DFT results

compound  symmetry  method  formation energy [eV/atom]
cubic Sc3SnC  Pm-3m, No. 221  AM05  -0.84